| formula | symmetry | case | theory | formation energy from the elements [eV per atom] | experimental value |
|---|---|---|---|---|---|
| Pa2Ir2Sn | P4/mbm | - | DFT (r2SCAN) | -0.92 | - |
| Li2Y2Co15 | R-3m | - | DFT (r2SCAN) | -0.04 | - |
| MgSO4 | Pc | - | DFT-PBE | -1.91 | MgSO4 (phase not stated): formation enthalpy = -1278 kJ/mol (298 K) |
| CsPbBr3 (cesium lead tribromide) | R-3m | - | HSEsol | -1.35 | - |
| Mo7P | Pm-3 | - | DFT-PBE | -0.01 | - |
| wurtzite-stannite Ag2HgSnS4 | - | - | r2SCAN+rVV10 | -0.29 | - |
| Pd6AgGa3 | C2/m | NM calculation | DFT-PBE | -0.50 | - |
| Na4BeN2 | R-3m | - | DFT (r2SCAN) | -0.25 | - |
| Sr2Zn2HfN4 | R-3m | - | DFT (r2SCAN) | -0.93 | - |
| Cr3GaN | P-4m2 | - | DFT (r2SCAN) | -0.35 | - |
| Tl3CrBrCl4 | I4/mcm | - | r2SCAN+U+rVV10 | -1.09 | - |
| CaCu2Ga2 | I4/mmm | - | DFT (r2SCAN) | -0.33 | - |